DFT results

coincidence interface of Ru(0001) with Al-terminated α-Al2O3(0001), coincidence-site match of 3:1 surface cells, θ = 30°, Al<sub>2</sub>O<sub>3</sub> strain -1.6%, -1.6% | DFT (r2SCAN) (remark: an idealized interface) | shortest Ru-Al distance across the interface 2.56 Å | shortest Ru-O distance across the interface 2.45 Å